## GdPtSi (space group I41md), (110) surface, 5.8 Å film
PBEsol results
average nearest-neighbor distance: 2.525 Å
slab thickness between the outermost nuclei: 4.284 Å
shortest interatomic contact: 2.333 Å

## Mn-Fe compound MnFe3 (space group P6_3/mmc, #194), (0001) facet, 5.8 Å film
r2SCAN results
average nearest-neighbor distance: 2.563 Å
slab thickness between the outermost nuclei: 4.518 Å
shortest interatomic contact: 2.542 Å

## Rh-Pt-Pd compound RhPt8Pd2 (space group C2/m, #12), (0 0 1) facet, 5.9 Å film
r2SCAN results
average nearest-neighbor distance: 2.647 Å
slab thickness between the outermost nuclei: 4.984 Å
shortest interatomic contact: 2.553 Å

## V-W compound VW, film, in (001) orientation,, about 9 Å thick ({110} on the underlying cubic axes), with Ti for the outermost V
PBEsol results
average nearest-neighbor distance: 2.627 Å
geometric thickness (center to center of the outermost atoms): 6.590 Å
nearest-neighbour separation between a substitutional atom and the host film: 2.640 Å

## yttrium platinum arsenide YPt3As (space group I4mm, #107), (1 0 0) facet, 4.0 Å film
r2SCAN results
average nearest-neighbor distance: 2.509 Å
slab thickness between the outermost nuclei: 3.917 Å
shortest interatomic contact: 2.409 Å

## silver chromium gallium fluoride Ag2CrGaF8 (space group Cmmm, #65), (0 1 0) facet, 3.8 Å film
HSE06 results
average nearest-neighbor distance: 1.987 Å
slab thickness between the outermost nuclei: 2.421 Å
shortest interatomic contact: 1.871 Å

## barium yttrium copper selenide BaYCuSe3 (space group P2_1/m, #11), (0 1 0) facet, 6.1 Å film
HSE06 results
average nearest-neighbor distance: 2.629 Å
slab thickness between the outermost nuclei: 5.231 Å
shortest interatomic contact: 2.367 Å

## Sc-Ag-In compound Sc3AgIn2 (space group P4/mmm, #123), (1 1 0) facet, 4.7 Å film
r2SCAN results
average nearest-neighbor distance: 2.904 Å
slab thickness between the outermost nuclei: 2.712 Å
shortest interatomic contact: 2.769 Å

## Mn-Co-Ga compound MnCo4Ga5 (space group P4/mmm, #123), (1 1 0) facet, 7.9 Å film
PBEsol results
average nearest-neighbor distance: 2.430 Å
slab thickness between the outermost nuclei: 6.404 Å
shortest interatomic contact: 2.378 Å

## Hf2Mn3Ga (space group P63/mmc), (10-10) surface, 8.5 Å film
r2SCAN results
average nearest-neighbor distance: 2.607 Å
slab thickness between the outermost nuclei: 8.029 Å
shortest interatomic contact: 2.370 Å

## Pd-Au-Ag compound Pd2Au5Ag2 (space group C2/m, #12), (1 0 0) facet, 8.5 Å film
r2SCAN results
average nearest-neighbor distance: 2.793 Å
slab thickness between the outermost nuclei: 7.078 Å
shortest interatomic contact: 2.745 Å

## Bi3AsSe2 (space group C2/c), (010) surface, 6.9 Å film
r2SCAN results
average nearest-neighbor distance: 2.857 Å
slab thickness between the outermost nuclei: 4.803 Å
shortest interatomic contact: 2.787 Å